an O vacancy holding one H in amorphous InGaZnO4 of low density (5.53 g/cm³), charge +1, with H bonded to In at 1.81 Å, In at 2.08 Å, and 2.61 Å from the nearest O by DFT (r2SCAN) (remark: a learned potential made the glass; this method's wavenumbers just missed their lab check) → ω_max of H (harmonic) 1522 cm^-1, QTAIM charge of H -0.43 e